{"formula": "monoclinic AuAlS2(110) slab", "sg": "P2/c", "case": "6.3 Å thick layer", "xc": "HISS", "calculated band gap Eg [eV]": 4.1}
{"formula": "rutile titanium(IV) oxide", "xc": "HSE06 hybrid DFT", "calculated band gap Eg [eV]": 3.3, "experiment": "band gap = 3.0 eV (rutile, direct)"}